First-principles data

With hybrid DFT (HSE06), we obtain for Ba2Zn (I4/mcm) (remark: doubtful: it includes the strain energy of another functional's geometry) an enthalpy of formation of -0.1 eV atom⁻¹.
Calculations on the (10-10) surface of RhZn2Al6 (P-62m) (6.1 Å film) with DFT (LDA) yield a density of states within about 0.2 eV of the Fermi energy of 0.439 states/eV per atom.
With DFT (r2SCAN), we obtain for CdGeN2 (I-42d) an atomic volume of 13 Å³/atom.
Calculations on Ru₂Te₃ (No. 148) with BEEF-vdW yield a density of states within about 0.4 eV of the Fermi energy of 0.815 states/eV per atom.